Relaxed structures from a DFT study of C substituting for Si at the coincidence interface of tetragonal WSi2(110) with Ta-terminated WC-type TaN(0001)

They can include metastable forms and reference structures, such as a clean host or a free molecule. Learned potentials proposed many of the starting structures, and made any amorphous part.

A periodic cell (CN27Si47Ta36W24), relaxed in r2SCAN with the first 30 atoms held:
135
Lattice="9.0291 0 0 4.4596 7.8509 0 -0.1231 0.2119 24.719" pbc="T T T"
Si 3.441 1.453 0.026
Si 12.507 6.702 0.018
N 5.983 5.327 20.612
N 1.55 2.692 20.703
N 4.555 2.67 20.68
N 7.56 2.696 20.681
N 3.017 5.288 20.718
N 9.033 5.284 20.68
N 4.517 7.924 20.723
N 7.547 7.917 20.694
N 10.522 7.92 20.73
Ta 7.423 4.5 22.035
Ta 6.108 1.781 22.132
Ta 4.52 4.399 22.071
Ta 9.045 6.99 22.148
Ta 6.052 7.072 22.096
Ta 3.102 1.817 22.225
Ta 9.1 1.89 22.154
Ta 10.508 4.349 22.18
Ta 12.052 7.009 22.234
Si 5.632 5.585 24.294
Si 10.167 2.918 24.442
Si 5.564 3.06 24.399
Si 10.132 5.704 24.447
Si 7.736 6.951 24.427
W 5.571 0.404 24.542
Si 7.836 1.638 24.463
W 3.317 4.338 24.533
W 1.064 0.369 24.561
W 7.966 4.25 24.55
Si 6.844 3.452 2.033
Si 2.308 0.817 2.13
Si 6.838 0.835 2.071
W 9.098 2.128 2.087
W 4.591 2.153 2.083
Si 2.313 3.454 2.067
Si 4.571 4.755 2.058
Si 9.08 4.751 2.062
W 6.818 6.056 2.068
W 11.313 6.063 2.092
Si 4.562 7.377 2.132
Si 9.054 7.372 2.07
W 5.706 0.184 4.35
W 3.425 4.108 4.346
W 7.937 4.107 4.348
Si 5.683 5.415 4.344
Si 7.91 6.713 4.34
W 1.194 0.177 4.364
Si 3.454 1.499 4.364
Si 7.965 1.5 4.353
Si 5.689 2.797 4.367
Si 10.191 2.794 4.353
Si 10.188 5.417 4.372
Si 12.421 6.718 4.37
Si 2.291 0.839 6.644
Si 6.815 0.839 6.627
W 4.546 2.141 6.63
W 9.06 2.154 6.624
Si 2.281 3.457 6.626
Si 6.811 3.457 6.643
Si 4.519 4.757 6.618
Si 9.035 4.755 6.641
W 6.782 6.071 6.607
W 11.293 6.074 6.628
Si 9.039 7.387 6.626
Si 4.519 7.394 6.657
W 1.14 0.188 8.848
W 5.695 0.184 8.897
Si 3.376 1.495 8.931
Si 7.933 1.51 8.944
Si 5.65 2.788 8.929
W 3.386 4.106 8.878
W 7.892 4.13 8.89
Si 5.654 5.435 8.855
Si 10.167 5.412 8.914
Si 7.844 6.736 8.864
Si 12.423 6.745 8.937
Si 10.176 2.784 8.975
Si 4.527 4.824 10.939
Si 8.991 7.313 10.912
W 6.772 6.092 11.141
W 4.522 2.077 11.162
W 8.934 2.343 11.16
Si 2.337 3.337 11.224
Si 6.692 3.485 11.231
W 11.332 6.028 11.159
Si 6.857 0.742 11.258
Si 9.036 4.867 11.275
Si 4.678 7.629 11.384
C 3.243 0.129 12.116
Ta 4.57 4.46 13.435
Ta 3.059 1.816 13.488
Ta 6.149 1.895 13.519
Ta 7.667 4.404 13.531
Ta 10.509 4.4 13.514
Ta 9.133 7.05 13.477
Ta 6.108 7.082 13.579
Ta 12.072 7.053 13.59
Ta 9.114 1.683 13.657
N 4.57 2.678 14.936
N 1.563 2.686 15.006
N 7.602 2.689 15.016
N 3.053 5.302 14.957
N 6.079 5.314 14.96
N 9.083 5.301 14.989
N 7.57 7.933 15.011
N 10.565 7.935 14.993
N 4.55 7.866 15.071
Ta 3.076 1.815 16.4
Ta 6.084 1.815 16.398
Ta 9.097 1.803 16.441
Ta 4.559 4.427 16.366
Ta 7.569 4.429 16.39
Ta 10.584 4.425 16.397
Ta 6.054 7.039 16.42
Ta 12.067 7.037 16.428
Ta 9.063 7.052 16.395
N 4.562 2.682 17.828
N 7.573 2.682 17.84
N 3.04 5.3 17.84
N 6.045 5.296 17.818
N 9.065 5.305 17.831
N 7.547 7.925 17.844
N 10.547 7.917 17.848
N 1.564 2.684 17.856
N 4.522 7.913 17.865
Ta 4.536 4.43 19.24
Ta 7.546 4.431 19.241
Ta 3.065 1.81 19.286
Ta 6.072 1.812 19.269
Ta 9.077 1.81 19.293
Ta 10.561 4.431 19.282
Ta 9.043 7.042 19.274
Ta 12.048 7.046 19.303
Ta 6.026 7.052 19.261

A periodic cell (CN27Si47Ta36W24), relaxed in r2SCAN with the first 30 atoms held:
135
Lattice="9.0291 0 0 4.4596 7.8509 0 -0.1231 0.2119 24.719" pbc="T T T"
Si 3.441 1.453 0.026
Si 12.507 6.702 0.018
N 5.983 5.327 20.612
N 1.55 2.692 20.703
N 4.555 2.67 20.68
N 7.56 2.696 20.681
N 3.017 5.288 20.718
N 9.033 5.284 20.68
N 4.517 7.924 20.723
N 7.547 7.917 20.694
N 10.522 7.92 20.73
Ta 7.423 4.5 22.035
Ta 6.108 1.781 22.132
Ta 4.52 4.399 22.071
Ta 9.045 6.99 22.148
Ta 6.052 7.072 22.096
Ta 3.102 1.817 22.225
Ta 9.1 1.89 22.154
Ta 10.508 4.349 22.18
Ta 12.052 7.009 22.234
Si 5.632 5.585 24.294
Si 10.167 2.918 24.442
Si 5.564 3.06 24.399
Si 10.132 5.704 24.447
Si 7.736 6.951 24.427
W 5.571 0.404 24.542
Si 7.836 1.638 24.463
W 3.317 4.338 24.533
W 1.064 0.369 24.561
W 7.966 4.25 24.55
Si 6.863 3.45 2.03
Si 2.327 0.815 2.129
Si 6.857 0.834 2.067
W 9.119 2.127 2.084
W 4.61 2.15 2.078
Si 2.333 3.452 2.067
Si 9.1 4.749 2.057
Si 4.59 4.754 2.051
W 6.837 6.056 2.064
W 11.331 6.063 2.091
Si 4.581 7.376 2.129
Si 9.073 7.37 2.067
W 5.743 0.181 4.344
Si 8.001 1.498 4.343
W 3.461 4.105 4.332
W 7.974 4.105 4.342
Si 5.717 5.41 4.335
Si 7.946 6.709 4.331
W 1.23 0.174 4.362
Si 3.491 1.497 4.36
Si 5.725 2.795 4.362
Si 10.225 2.791 4.353
Si 10.227 5.414 4.369
Si 12.458 6.714 4.366
Si 2.34 0.834 6.64
Si 6.878 0.841 6.613
W 9.119 2.143 6.626
W 4.595 2.158 6.613
Si 2.339 3.454 6.611
Si 6.864 3.45 6.643
Si 9.089 4.748 6.628
Si 4.574 4.754 6.609
W 6.825 6.069 6.593
W 11.359 6.055 6.618
Si 9.095 7.383 6.612
Si 4.569 7.39 6.653
W 5.728 0.164 8.782
Si 5.707 5.426 8.847
Si 7.922 6.704 8.806
W 1.238 0.185 8.912
Si 3.483 1.486 8.904
Si 5.75 2.755 8.933
Si 10.239 2.798 8.915
W 3.456 4.103 8.889
W 7.966 4.127 8.888
Si 10.232 5.415 8.901
Si 12.454 6.78 8.958
Si 7.979 1.492 9.069
Si 9.077 7.35 10.869
Si 4.592 4.818 10.951
W 9.23 2.321 11.15
W 6.787 6.03 11.12
W 4.655 2.02 11.166
Si 2.465 3.432 11.244
Si 6.835 3.365 11.216
W 11.331 6.087 11.191
Si 2.362 0.704 11.274
Si 9.027 4.862 11.273
Si 4.481 7.572 11.383
C 5.939 0.117 12.17
Ta 4.509 4.453 13.442
Ta 6.073 1.818 13.517
Ta 2.97 1.866 13.527
Ta 7.613 4.386 13.538
Ta 10.458 4.418 13.496
Ta 8.985 7.04 13.491
Ta 6.036 7.045 13.587
Ta 11.992 7.103 13.587
Ta 9.071 1.676 13.658
N 1.52 2.687 15.019
N 4.546 2.672 14.951
N 7.56 2.673 15.011
N 3.002 5.309 14.962
N 6.029 5.296 14.958
N 9.053 5.303 14.987
N 7.521 7.935 14.997
N 10.512 7.928 15.022
N 4.497 7.864 15.079
Ta 3.044 1.814 16.405
Ta 6.051 1.814 16.407
Ta 9.06 1.802 16.443
Ta 4.528 4.424 16.37
Ta 7.537 4.424 16.389
Ta 10.552 4.426 16.399
Ta 6.016 7.035 16.419
Ta 12.03 7.035 16.437
Ta 9.024 7.05 16.401
N 4.538 2.681 17.833
N 7.55 2.682 17.844
N 3.016 5.298 17.842
N 6.022 5.294 17.819
N 9.042 5.303 17.832
N 7.523 7.923 17.845
N 1.54 2.683 17.858
N 4.499 7.911 17.868
N 10.524 7.915 17.854
Ta 4.523 4.43 19.242
Ta 7.534 4.43 19.241
Ta 3.053 1.81 19.288
Ta 6.06 1.811 19.272
Ta 9.065 1.809 19.294
Ta 10.549 4.43 19.284
Ta 9.031 7.04 19.276
Ta 12.036 7.045 19.306
Ta 6.013 7.051 19.262

A periodic cell (CN27Si47Ta36W24), relaxed in r2SCAN with the first 30 atoms held:
135
Lattice="9.0291 0 0 4.4596 7.8509 0 -0.1231 0.2119 24.719" pbc="T T T"
Si 3.441 1.453 0.026
Si 12.507 6.702 0.018
N 5.983 5.327 20.612
N 1.55 2.692 20.703
N 4.555 2.67 20.68
N 7.56 2.696 20.681
N 3.017 5.288 20.718
N 9.033 5.284 20.68
N 4.517 7.924 20.723
N 7.547 7.917 20.694
N 10.522 7.92 20.73
Ta 7.423 4.5 22.035
Ta 6.108 1.781 22.132
Ta 4.52 4.399 22.071
Ta 9.045 6.99 22.148
Ta 6.052 7.072 22.096
Ta 3.102 1.817 22.225
Ta 9.1 1.89 22.154
Ta 10.508 4.349 22.18
Ta 12.052 7.009 22.234
Si 5.632 5.585 24.294
Si 10.167 2.918 24.442
Si 5.564 3.06 24.399
Si 10.132 5.704 24.447
Si 7.736 6.951 24.427
W 5.571 0.404 24.542
Si 7.836 1.638 24.463
W 3.317 4.338 24.533
W 1.064 0.369 24.561
W 7.966 4.25 24.55
Si 6.868 3.461 2.032
Si 2.332 0.825 2.131
Si 6.863 0.845 2.065
W 9.124 2.138 2.085
W 4.614 2.162 2.077
Si 2.338 3.463 2.068
Si 4.595 4.765 2.055
Si 9.105 4.76 2.057
W 6.842 6.066 2.066
W 11.336 6.072 2.092
Si 4.586 7.386 2.129
Si 9.078 7.381 2.07
W 5.752 0.202 4.339
Si 8.01 1.518 4.348
W 3.469 4.125 4.339
W 7.983 4.125 4.344
Si 5.724 5.429 4.339
Si 7.954 6.729 4.333
W 1.239 0.193 4.362
Si 3.499 1.519 4.361
Si 5.735 2.816 4.36
Si 10.239 2.813 4.352
Si 10.237 5.433 4.372
Si 12.467 6.734 4.365
Si 2.355 0.865 6.633
Si 6.884 0.866 6.615
W 4.617 2.17 6.61
W 9.129 2.173 6.616
Si 6.87 3.482 6.646
Si 4.583 4.784 6.621
Si 9.102 4.778 6.628
W 6.835 6.095 6.603
W 11.361 6.101 6.616
Si 9.112 7.417 6.598
Si 2.359 3.489 6.657
Si 4.58 7.411 6.654
W 5.79 0.227 8.841
Si 7.98 6.767 8.778
W 1.241 0.239 8.892
Si 3.495 1.537 8.905
Si 8.013 1.542 8.934
Si 5.703 2.848 8.949
Si 10.264 2.849 8.934
W 3.456 4.131 8.86
W 7.979 4.152 8.89
Si 5.701 5.457 8.889
Si 10.254 5.453 8.899
Si 12.511 6.729 8.985
Si 9.109 7.4 10.917
W 6.922 6.178 10.995
W 9.125 2.326 11.143
Si 2.329 0.797 11.232
W 4.628 2.033 11.167
Si 6.693 3.531 11.159
Si 9.079 4.888 11.225
W 11.315 6.118 11.159
Si 6.95 0.838 11.268
Si 2.604 3.562 11.263
Si 4.558 7.476 11.333
C 5.874 5.03 12.245
Ta 2.982 1.825 13.529
Ta 4.441 4.359 13.508
Ta 7.578 4.399 13.529
Ta 10.458 4.425 13.488
Ta 9.008 7.04 13.452
Ta 9.056 1.651 13.638
Ta 6.029 1.835 13.556
Ta 6.017 6.953 13.551
Ta 12.007 7.028 13.589
N 4.527 2.643 14.983
N 1.496 2.658 14.993
N 7.566 2.657 15.007
N 2.983 5.292 14.981
N 6.008 5.267 15.004
N 9.034 5.291 14.98
N 7.496 7.905 14.974
N 10.494 7.906 14.987
N 4.502 7.841 15.067
Ta 3.029 1.79 16.407
Ta 6.046 1.792 16.41
Ta 9.054 1.784 16.437
Ta 4.512 4.404 16.394
Ta 7.53 4.406 16.395
Ta 10.536 4.41 16.393
Ta 6.008 7.017 16.417
Ta 9.012 7.032 16.384
Ta 12.021 7.021 16.43
N 4.532 2.664 17.839
N 7.545 2.668 17.844
N 3.006 5.288 17.844
N 6.018 5.285 17.824
N 9.035 5.292 17.826
N 7.516 7.908 17.839
N 10.515 7.901 17.848
N 1.532 2.671 17.855
N 4.492 7.899 17.864
Ta 4.519 4.423 19.249
Ta 7.53 4.423 19.243
Ta 3.049 1.802 19.288
Ta 6.056 1.803 19.273
Ta 9.062 1.803 19.293
Ta 10.545 4.424 19.283
Ta 6.01 7.045 19.261
Ta 9.027 7.034 19.272
Ta 12.032 7.039 19.304

A periodic cell (CN27Si47Ta36W24), relaxed in r2SCAN with the first 30 atoms held:
135
Lattice="9.0291 0 0 4.4596 7.8509 0 -0.1231 0.2119 24.719" pbc="T T T"
Si 3.441 1.453 0.026
Si 12.507 6.702 0.018
N 5.983 5.327 20.612
N 1.55 2.692 20.703
N 4.555 2.67 20.68
N 7.56 2.696 20.681
N 3.017 5.288 20.718
N 9.033 5.284 20.68
N 4.517 7.924 20.723
N 7.547 7.917 20.694
N 10.522 7.92 20.73
Ta 7.423 4.5 22.035
Ta 6.108 1.781 22.132
Ta 4.52 4.399 22.071
Ta 9.045 6.99 22.148
Ta 6.052 7.072 22.096
Ta 3.102 1.817 22.225
Ta 9.1 1.89 22.154
Ta 10.508 4.349 22.18
Ta 12.052 7.009 22.234
Si 5.632 5.585 24.294
Si 10.167 2.918 24.442
Si 5.564 3.06 24.399
Si 10.132 5.704 24.447
Si 7.736 6.951 24.427
W 5.571 0.404 24.542
Si 7.836 1.638 24.463
W 3.317 4.338 24.533
W 1.064 0.369 24.561
W 7.966 4.25 24.55
Si 6.852 3.462 2.036
Si 2.316 0.827 2.131
Si 6.846 0.845 2.071
W 9.106 2.138 2.083
W 4.599 2.163 2.077
Si 2.321 3.463 2.069
Si 4.58 4.766 2.059
Si 9.089 4.762 2.059
W 6.826 6.067 2.065
W 11.321 6.073 2.09
Si 4.569 7.386 2.133
Si 9.061 7.381 2.076
W 5.719 0.202 4.346
W 3.44 4.127 4.336
W 7.953 4.128 4.338
Si 7.928 6.733 4.345
W 1.208 0.195 4.359
Si 3.465 1.516 4.362
Si 7.976 1.516 4.357
Si 5.704 2.815 4.364
Si 10.206 2.815 4.352
Si 5.701 5.436 4.352
Si 10.203 5.436 4.376
Si 12.434 6.739 4.373
Si 2.314 0.866 6.65
W 4.564 2.18 6.608
W 9.085 2.183 6.607
Si 2.298 3.484 6.623
Si 6.84 3.491 6.621
Si 4.54 4.79 6.61
W 6.809 6.104 6.61
W 11.319 6.096 6.616
Si 9.055 7.413 6.635
Si 6.831 0.863 6.659
Si 9.066 4.792 6.654
Si 4.54 7.422 6.658
Si 5.682 5.476 8.838
W 1.169 0.225 8.856
W 5.736 0.247 8.855
Si 3.431 1.491 8.941
Si 7.961 1.549 8.938
Si 5.694 2.854 8.85
W 3.392 4.136 8.851
W 7.934 4.173 8.871
Si 12.434 6.783 8.931
Si 10.201 2.825 8.964
Si 10.169 5.502 8.963
Si 7.93 6.787 8.988
Si 4.505 4.885 10.907
Si 6.837 0.749 11.146
W 4.573 2.295 11.056
W 6.68 6.013 11.139
W 8.969 2.391 11.169
Si 2.339 3.416 11.21
Si 6.74 3.511 11.202
W 11.375 6.038 11.184
Si 9.007 5.043 11.26
Si 3.146 0.324 11.404
Si 4.645 7.639 11.388
C 4.66 0.78 12.439
Ta 4.542 4.48 13.42
Ta 3 1.901 13.512
Ta 6.128 1.911 13.473
Ta 7.62 4.399 13.545
Ta 10.489 4.423 13.502
Ta 8.99 6.914 13.482
Ta 6.069 7.052 13.583
Ta 12.036 7.064 13.574
Ta 9.095 1.678 13.658
N 4.562 2.685 14.933
N 1.536 2.674 15.019
N 7.593 2.666 15.029
N 9.07 5.243 15.041
N 3.024 5.294 14.954
N 6.049 5.291 14.962
N 7.543 7.898 15.002
N 10.535 7.892 14.986
N 4.523 7.864 15.076
Ta 3.062 1.799 16.396
Ta 6.067 1.796 16.385
Ta 9.077 1.79 16.447
Ta 4.543 4.415 16.364
Ta 7.554 4.406 16.401
Ta 10.567 4.407 16.406
Ta 6.033 7.028 16.42
Ta 9.045 7.031 16.389
Ta 12.045 7.028 16.425
N 4.552 2.67 17.822
N 7.558 2.67 17.845
N 3.028 5.292 17.84
N 6.031 5.286 17.821
N 9.055 5.292 17.84
N 7.536 7.915 17.84
N 10.535 7.907 17.843
N 1.554 2.672 17.86
N 4.508 7.902 17.867
Ta 4.53 4.425 19.239
Ta 7.538 4.425 19.244
Ta 3.06 1.805 19.284
Ta 6.065 1.805 19.265
Ta 9.07 1.804 19.294
Ta 10.556 4.425 19.285
Ta 6.019 7.047 19.26
Ta 9.037 7.035 19.273
Ta 12.042 7.041 19.301

A periodic cell (CN27Si47Ta36W24), relaxed in r2SCAN with the first 30 atoms held:
135
Lattice="9.0291 0 0 4.4596 7.8509 0 -0.1231 0.2119 24.719" pbc="T T T"
Si 3.441 1.453 0.026
Si 12.507 6.702 0.018
N 5.983 5.327 20.612
N 1.55 2.692 20.703
N 4.555 2.67 20.68
N 7.56 2.696 20.681
N 3.017 5.288 20.718
N 9.033 5.284 20.68
N 4.517 7.924 20.723
N 7.547 7.917 20.694
N 10.522 7.92 20.73
Ta 7.423 4.5 22.035
Ta 6.108 1.781 22.132
Ta 4.52 4.399 22.071
Ta 9.045 6.99 22.148
Ta 6.052 7.072 22.096
Ta 3.102 1.817 22.225
Ta 9.1 1.89 22.154
Ta 10.508 4.349 22.18
Ta 12.052 7.009 22.234
Si 5.632 5.585 24.294
Si 10.167 2.918 24.442
Si 5.564 3.06 24.399
Si 10.132 5.704 24.447
Si 7.736 6.951 24.427
W 5.571 0.404 24.542
Si 7.836 1.638 24.463
W 3.317 4.338 24.533
W 1.064 0.369 24.561
W 7.966 4.25 24.55
Si 6.867 3.449 2.033
Si 2.331 0.813 2.13
Si 6.86 0.832 2.068
W 4.613 2.15 2.08
W 9.122 2.125 2.086
Si 2.336 3.451 2.068
Si 9.104 4.748 2.058
Si 4.594 4.753 2.053
W 6.841 6.054 2.067
W 11.335 6.06 2.093
Si 4.585 7.373 2.131
Si 9.077 7.369 2.071
W 5.749 0.177 4.35
Si 8.006 1.494 4.349
W 3.466 4.102 4.342
W 7.98 4.102 4.344
Si 5.725 5.409 4.342
Si 7.953 6.707 4.338
W 1.236 0.17 4.362
Si 3.497 1.493 4.361
Si 5.732 2.792 4.363
Si 10.232 2.787 4.352
Si 10.232 5.411 4.373
Si 12.463 6.71 4.367
Si 2.352 0.828 6.649
Si 6.882 0.832 6.629
W 4.616 2.14 6.618
W 9.125 2.144 6.62
Si 2.349 3.449 6.616
Si 6.877 3.449 6.637
Si 4.582 4.75 6.618
Si 9.1 4.745 6.639
W 6.842 6.059 6.603
W 11.36 6.066 6.636
Si 4.575 7.383 6.642
Si 9.105 7.381 6.623
W 1.256 0.202 8.844
Si 5.728 5.45 8.844
W 5.771 0.186 8.893
Si 3.478 1.472 8.911
Si 5.747 2.774 8.905
Si 10.252 2.8 8.92
W 3.468 4.085 8.881
W 7.984 4.11 8.894
Si 10.249 5.413 8.926
Si 7.948 6.709 8.855
Si 8.036 1.47 8.995
Si 12.503 6.746 8.973
Si 4.669 4.694 10.912
Si 9.056 7.354 10.938
W 6.806 6.022 11.104
Si 2.187 0.697 11.245
W 4.606 2.068 11.157
W 9.143 2.321 11.172
Si 6.8 3.419 11.247
W 11.401 6.014 11.182
Si 7.031 0.736 11.283
Si 2.451 3.402 11.253
Si 9.065 4.854 11.251
C 4.587 6.107 12.146
Ta 9.045 7.084 13.448
Ta 2.973 1.808 13.547
Ta 4.379 4.342 13.463
Ta 7.601 4.438 13.528
Ta 10.444 4.418 13.507
Ta 6.027 7.073 13.547
Ta 12.05 7.122 13.544
Ta 6.041 1.86 13.563
Ta 9.052 1.753 13.674
N 2.997 5.299 14.949
N 6.024 5.309 14.942
N 4.541 2.645 14.994
N 1.521 2.691 15.023
N 7.539 2.7 15.013
N 9.047 5.316 14.984
N 4.503 7.861 15.049
N 7.519 7.937 14.995
N 10.525 7.929 14.996
Ta 3.04 1.809 16.416
Ta 6.049 1.811 16.414
Ta 9.057 1.808 16.443
Ta 4.524 4.422 16.372
Ta 7.529 4.433 16.389
Ta 10.546 4.429 16.401
Ta 6.017 7.037 16.407
Ta 9.029 7.049 16.389
Ta 12.028 7.037 16.419
N 4.537 2.68 17.839
N 7.549 2.684 17.845
N 3.014 5.303 17.837
N 6.02 5.299 17.812
N 9.04 5.306 17.829
N 7.522 7.919 17.841
N 10.523 7.912 17.846
N 1.536 2.684 17.86
N 4.496 7.912 17.858
Ta 4.522 4.431 19.242
Ta 7.533 4.432 19.241
Ta 3.051 1.809 19.291
Ta 6.059 1.811 19.274
Ta 9.064 1.81 19.294
Ta 10.548 4.431 19.284
Ta 9.03 7.04 19.273
Ta 12.035 7.045 19.301
Ta 6.012 7.052 19.258

A periodic cell (CN27Si47Ta36W24), relaxed in r2SCAN with the first 30 atoms held:
135
Lattice="9.0291 0 0 4.4596 7.8509 0 -0.1231 0.2119 24.719" pbc="T T T"
Si 3.441 1.453 0.026
Si 12.507 6.702 0.018
N 5.983 5.327 20.612
N 1.55 2.692 20.703
N 4.555 2.67 20.68
N 7.56 2.696 20.681
N 3.017 5.288 20.718
N 9.033 5.284 20.68
N 4.517 7.924 20.723
N 7.547 7.917 20.694
N 10.522 7.92 20.73
Ta 7.423 4.5 22.035
Ta 6.108 1.781 22.132
Ta 4.52 4.399 22.071
Ta 9.045 6.99 22.148
Ta 6.052 7.072 22.096
Ta 3.102 1.817 22.225
Ta 9.1 1.89 22.154
Ta 10.508 4.349 22.18
Ta 12.052 7.009 22.234
Si 5.632 5.585 24.294
Si 10.167 2.918 24.442
Si 5.564 3.06 24.399
Si 10.132 5.704 24.447
Si 7.736 6.951 24.427
W 5.571 0.404 24.542
Si 7.836 1.638 24.463
W 3.317 4.338 24.533
W 1.064 0.369 24.561
W 7.966 4.25 24.55
Si 6.883 3.381 2.031
Si 2.347 0.743 2.13
Si 6.874 0.766 2.072
W 4.627 2.084 2.086
W 9.136 2.057 2.089
Si 2.352 3.385 2.069
Si 4.61 4.686 2.056
Si 9.121 4.678 2.061
W 6.856 5.988 2.068
W 11.353 5.993 2.095
Si 4.603 7.304 2.132
Si 9.091 7.303 2.066
W 3.497 3.975 4.347
W 8.01 3.974 4.346
Si 5.757 5.28 4.342
Si 7.983 6.579 4.339
W 1.267 0.042 4.368
W 5.779 0.049 4.351
Si 3.527 1.364 4.364
Si 8.037 1.367 4.353
Si 5.761 2.664 4.367
Si 10.263 2.66 4.353
Si 10.261 5.283 4.37
Si 12.493 6.583 4.369
Si 2.396 0.641 6.648
Si 6.921 0.643 6.626
W 9.175 1.944 6.627
W 4.656 1.952 6.627
Si 2.388 3.26 6.624
Si 6.92 3.261 6.649
Si 4.623 4.562 6.616
Si 9.142 4.557 6.635
W 6.886 5.88 6.608
W 11.391 5.876 6.635
Si 4.624 7.195 6.65
Si 9.144 7.195 6.625
W 8.028 3.842 8.848
Si 5.795 5.173 8.848
Si 8.079 1.245 8.943
Si 3.551 1.251 8.921
Si 5.816 2.556 8.93
W 3.519 3.855 8.88
Si 10.276 5.142 8.924
Si 8.011 6.434 8.859
Si 12.521 6.473 8.934
W 5.771 7.759 8.901
W 10.284 7.798 8.9
Si 10.295 2.57 8.981
Si 4.723 4.464 10.93
Si 9.107 7.08 10.914
W 6.953 5.76 11.145
W 9.314 1.686 11.153
W 4.69 1.919 11.161
Si 2.399 3.247 11.237
W 11.368 5.789 11.185
Si 4.651 7.01 11.233
Si 2.535 0.485 11.265
Si 6.911 0.603 11.262
Si 7.177 3.178 11.336
C 9.084 5.581 12.092
Ta 4.506 4.557 13.434
Ta 2.938 1.907 13.515
Ta 10.473 4.541 13.477
Ta 12.082 7.218 13.527
Ta 5.989 7.284 13.53
Ta 9.05 7.261 13.472
Ta 6.029 1.957 13.584
Ta 7.555 4.606 13.561
Ta 8.936 2.018 13.682
N 2.984 5.414 14.933
N 0.03 0.18 15.028
N 3.038 0.194 14.983
N 6.065 0.175 14.998
N 1.51 2.799 15.012
N 4.515 2.793 14.953
N 6.023 5.426 14.953
N 9.035 5.42 15.007
N 7.479 2.836 15.063
Ta 3.027 1.906 16.398
Ta 6.03 1.906 16.42
Ta 9.042 1.906 16.446
Ta 4.509 4.522 16.364
Ta 7.519 4.532 16.411
Ta 10.536 4.52 16.397
Ta 6.001 7.136 16.395
Ta 9.018 7.139 16.392
Ta 12.023 7.131 16.409
N 4.524 2.748 17.832
N 3.007 5.368 17.834
N 6.007 5.369 17.816
N 9.036 5.369 17.836
N 7.512 7.985 17.835
N 10.517 7.973 17.848
N 1.531 2.746 17.857
N 7.538 2.745 17.853
N 4.49 7.976 17.853
Ta 4.516 4.468 19.239
Ta 7.527 4.468 19.246
Ta 3.047 1.843 19.285
Ta 6.054 1.844 19.274
Ta 9.06 1.843 19.293
Ta 10.545 4.465 19.283
Ta 6.008 7.086 19.256
Ta 9.027 7.075 19.273
Ta 12.032 7.08 19.297

A periodic cell (CN27Si47Ta36W24), relaxed in r2SCAN with the first 30 atoms held:
135
Lattice="9.0291 0 0 4.4596 7.8509 0 -0.1231 0.2119 24.719" pbc="T T T"
Si 3.441 1.453 0.026
Si 12.507 6.702 0.018
N 5.983 5.327 20.612
N 1.55 2.692 20.703
N 4.555 2.67 20.68
N 7.56 2.696 20.681
N 3.017 5.288 20.718
N 9.033 5.284 20.68
N 4.517 7.924 20.723
N 7.547 7.917 20.694
N 10.522 7.92 20.73
Ta 7.423 4.5 22.035
Ta 6.108 1.781 22.132
Ta 4.52 4.399 22.071
Ta 9.045 6.99 22.148
Ta 6.052 7.072 22.096
Ta 3.102 1.817 22.225
Ta 9.1 1.89 22.154
Ta 10.508 4.349 22.18
Ta 12.052 7.009 22.234
Si 5.632 5.585 24.294
Si 10.167 2.918 24.442
Si 5.564 3.06 24.399
Si 10.132 5.704 24.447
Si 7.736 6.951 24.427
W 5.571 0.404 24.542
Si 7.836 1.638 24.463
W 3.317 4.338 24.533
W 1.064 0.369 24.561
W 7.966 4.25 24.55
Si 6.861 3.447 2.033
Si 2.325 0.809 2.129
Si 6.854 0.829 2.067
W 4.606 2.148 2.084
W 9.117 2.122 2.094
Si 2.335 3.45 2.073
Si 4.59 4.75 2.06
Si 9.097 4.744 2.059
W 6.835 6.05 2.079
W 11.332 6.056 2.096
Si 4.58 7.369 2.133
Si 9.07 7.365 2.07
W 5.74 0.172 4.343
Si 7.994 1.488 4.346
Si 10.223 2.782 4.349
Si 7.943 6.701 4.345
W 1.229 0.162 4.375
Si 3.487 1.488 4.36
Si 5.72 2.788 4.369
W 3.461 4.098 4.361
W 7.969 4.099 4.358
Si 5.715 5.402 4.368
Si 10.222 5.405 4.367
Si 12.455 6.702 4.373
Si 2.335 0.82 6.64
Si 6.868 0.825 6.62
W 4.596 2.114 6.622
W 9.109 2.129 6.635
Si 2.333 3.438 6.607
Si 6.844 3.443 6.643
Si 9.083 4.734 6.63
W 11.331 6.061 6.628
Si 4.561 7.365 6.646
Si 9.095 7.374 6.596
Si 4.573 4.742 6.71
W 6.814 6.054 6.664
Si 8.063 6.766 8.822
W 1.25 0.115 8.897
W 5.793 0.185 8.894
Si 3.466 1.476 8.904
Si 8.011 1.494 8.944
Si 5.691 2.834 8.91
Si 10.237 2.788 8.919
W 3.374 4.036 8.876
W 7.92 4.154 8.879
Si 10.227 5.388 8.907
C 6.354 5.802 8.88
Si 12.511 6.662 8.912
Si 4.64 4.801 10.806
Si 9.06 7.352 10.948
W 9.122 2.265 11.124
W 6.807 6.028 11.062
W 4.594 2.066 11.151
Si 6.769 3.448 11.232
Si 9.052 4.836 11.243
W 11.363 6.024 11.156
Si 2.33 0.723 11.266
Si 6.922 0.771 11.278
Si 2.454 3.442 11.255
Si 4.565 7.39 11.392
Ta 4.504 4.467 13.403
Ta 3.004 1.856 13.532
Ta 6.053 1.876 13.544
Ta 7.617 4.436 13.522
Ta 10.46 4.438 13.5
Ta 9.055 7.095 13.455
Ta 9.067 1.676 13.641
Ta 6.058 7.065 13.581
Ta 12.007 7.053 13.605
N 4.541 2.686 14.942
N 1.515 2.691 14.999
N 7.565 2.691 14.997
N 3.008 5.307 14.954
N 6.039 5.312 14.954
N 9.055 5.317 14.979
N 7.532 7.948 14.987
N 10.518 7.938 15
N 4.512 7.865 15.065
Ta 3.044 1.822 16.404
Ta 6.058 1.821 16.405
Ta 9.064 1.808 16.436
Ta 4.532 4.432 16.362
Ta 7.541 4.434 16.384
Ta 10.553 4.43 16.395
Ta 6.024 7.042 16.416
Ta 12.037 7.042 16.434
Ta 9.032 7.058 16.392
N 4.542 2.687 17.828
N 7.554 2.687 17.838
N 3.02 5.302 17.837
N 6.025 5.299 17.813
N 9.044 5.309 17.825
N 7.527 7.927 17.84
N 10.526 7.919 17.848
N 1.541 2.687 17.853
N 4.503 7.918 17.862
Ta 4.525 4.432 19.24
Ta 7.536 4.433 19.239
Ta 3.054 1.812 19.287
Ta 6.061 1.813 19.271
Ta 9.066 1.812 19.292
Ta 10.551 4.433 19.282
Ta 9.032 7.043 19.273
Ta 12.038 7.048 19.304
Ta 6.015 7.054 19.26
